Simulation summary

formula  space group  system  method  remark  result
orthorhombic AlAs₄Sc₂Y  Pmmm  at 5 GPa  DFT-PBE  -  near-Fermi-level density of states (DOS, window half-width ≈ 0.2 eV) 0.126 states/eV per atom
Al3In  I4/mmm  +2% biaxial strain in the (001) plane  DFT-r2SCAN  -  near-Fermi-level density of states (DOS, window half-width ≈ 0.2 eV) 0.398 states/eV per atom; average band velocity magnitude at E_F 14.24 10⁵ m/s
hexagonal CN₂TaW₂  P6̄m2  -  DFT-PBEsol  -  near-Fermi-level density of states (DOS, window half-width ≈ 0.2 eV) 0.304 states/eV per atom; Hill shear modulus 253.8 GPa; Hill Young's modulus E_H 626.9 GPa; C11 719.2 GPa; C12 212.6 GPa; C13 204.2 GPa
tetragonal Ga₂STe  P4/mmm  at 1 GPa  DFT-PBE  -  near-Fermi-level density of states (DOS, window half-width ≈ 0.2 eV) 0.314 states/eV per atom; average band velocity magnitude at E_F 9.456 10⁵ m/s
PtCrO2  R-3m  -  DFT-PBEsol  not the ground state; doubtful  near-Fermi-level density of states (DOS, window half-width ≈ 0.2 eV) 0.173 states/eV per atom; average band velocity magnitude at E_F 5.835 10⁵ m/s
orthorhombic H₃HfV  Cmcm  -  DFT-PBEsol  -  near-Fermi-level density of states (DOS, window half-width ≈ 0.2 eV) 0.521 states/eV per atom; spin polarisation of the electronic states near the Fermi level 23.02 %; maximum local spin moment 0.725 μ_B
Hf2Ti2MoN5  I4mm  -  DFT-PBEsol  -  near-Fermi-level density of states (DOS, window half-width ≈ 0.2 eV) 0.409 states/eV per atom
tetragonal GaO₂SSr  P4/mmm  -  DFT (LDA)  -  near-Fermi-level density of states (DOS, window half-width ≈ 0.2 eV) 0.946 states/eV per atom
tetragonal CNTi₂  P4/mmm  +1.6% uniaxial strain along [100], other dimensions held  DFT-PBE  -  near-Fermi-level density of states (DOS, window half-width ≈ 0.2 eV) 0.327 states/eV per atom; average band velocity magnitude at E_F 5.845 10⁵ m/s; strain energy per atom 4.062 meV atom⁻¹; axial stress under uniaxial loading (tensile positive) 8.046 GPa
hexagonal CrMo₂N₄Nb  P6̄m2  -  DFT-PBEsol  -  near-Fermi-level density of states (DOS, window half-width ≈ 0.2 eV) 0.464 states/eV per atom
tetragonal Co₂RhTa  P4/mmm  -  DFT-PBEsol  -  near-Fermi-level density of states (DOS, window half-width ≈ 0.2 eV) 0.849 states/eV per atom; average band velocity magnitude at E_F 3.061 10⁵ m/s; Hill shear modulus 153.1 GPa; Hill Young's modulus E_H 388.1 GPa; C11 430.1 GPa; C12 219.9 GPa
tetragonal Ga₂SbTi₂Y  P4mm  at 2 GPa  DFT-PBE  doubtful  near-Fermi-level density of states (DOS, window half-width ≈ 0.2 eV) 0.694 states/eV per atom